Computed values

Q: What does DFT-PBE give for SrCaF4 (space group R-3m) (+3% biaxial strain in the (0001) plane, other dimensions held)?
A: The energy relative to the unstrained cell is 11.31 meV/atom and the mean in-plane stress, positive in tension is 4.059 GPa.